Computed values

Task: estimate the GGA-PBEsol result for face-centered cubic Cd (remark: doubtful).
Answer: mean Fermi velocity 14.53 10⁵ m/s and energy relative to the hcp structure 16.74 meV/atom

Task: estimate the r²SCAN result for InCu$_{2}$ (space group P$\bar{3}$m1) (remark: doubtful).
Answer: mean Fermi velocity 10.42 10⁵ m/s

Q: What does GGA-PBE give for InGaNAs (space group R3m) (remark: doubtful)?
A: The mean Fermi velocity is 3.464 10⁵ m/s.

Task: estimate the GGA-PBE result for BaZrO$_{2}$ (space group R3m) (under uniaxial strain of -3% in the [0001] direction).
Answer: mean Fermi velocity 1.844 10⁵ m/s, energy relative to the unstrained cell 5.206 meV/atom and uniaxial stress, positive in tension -2.451 GPa

Task: estimate the GGA-PBEsol result for AgInSe2 (space group P3m1) (remark: doubtful).
Answer: mean Fermi velocity 2.252 10⁵ m/s

Task: estimate the RPBE result for L12 Pt$_{3}$Ga (remark: doubtful).
Answer: mean Fermi velocity 3.574 10⁵ m/s

Q: What does vdW-DF2 give for PtHg$_{2}$ (space group P4/mmm) (under uniaxial strain of -3% in the [110] direction) (remark: doubtful)?
A: The mean Fermi velocity is 9.784 10⁵ m/s.

Task: estimate the GGA-PBE result for PdSe (space group P6$_{3}$/mmc) (under uniaxial strain of +1% in the [0001] direction).
Answer: mean Fermi velocity 4.354 10⁵ m/s, energy relative to the unstrained cell 0.541 meV/atom and uniaxial stress, positive in tension 0.912 GPa